Simulation summary

With r²SCAN+rVV10, we obtain for hexagonal LaThI (space group #186) a bulk modulus B$_{0}$ of 42 GPa.
With hybrid DFT (HSE06), we obtain for cotunnite HfO2 (space group Pnma) a formation enthalpy of -3.5 eV/atom. When HfO2 (phase not stated) is measured, the formation enthalpy is -271.5 kcal/mol, or -3.924 eV/atom (298 K).
Calculations on hexagonal Ni$_{6}$BeP$_{2}$ (space group #189) with DFT (r2SCAN) yield a density ρ of 7.59 g cm⁻³, a cohesive energy of the solid of 4.73 eV/atom and a density of states at the Fermi energy of 0.331 per eV per atom.
Calculations on trigonal RbNaPbF$_{6}$ (space group #149) with DFT (r2SCAN) yield a maximum longitudinal piezoelectric constant e$_{33}$ of 0.06 C m⁻², a maximum longitudinal piezoelectric coefficient d$_{33}$ of 2.5 pC/N, a maximum piezoelectric voltage constant g$_{33}$ of 61.6 mV m/N, a max. piezoelectric shear coefficient d$_{shear}$ of 5.7 pC/N, a d$_{h}$ of 0.0 pC/N and a max. k_t² of 0.2 %.
With DFT (r2SCAN), we obtain for GdZnBr4Cl (space group P4/n) a volume per atom of 31 Å³ per atom.
Calculations on PdSe6Br2 (space group P-1) with optB86b-vdW yield a density ρ of 5.21 g cm⁻³ and a formation energy with respect to competing phases of 26 meV atom⁻¹.
Calculations on triclinic Fe$_{5}$O(OH)$_{3}$F$_{6}$ (space group #1) with r²SCAN+U (remark: the magnetic order is undecided) yield a magnetic moment of 0.0 μB per atom.
Calculations on tetragonal Eu(NH$_{2}$)$_{2}$ (space group #141) with DFT (r2SCAN) yield a density ρ of 3.83 g cm⁻³, a formation energy with respect to competing phases of -55 meV atom⁻¹, a cohesive energy of the solid of 3.63 eV/atom and a density of states at the Fermi energy of 0.27 per eV per atom.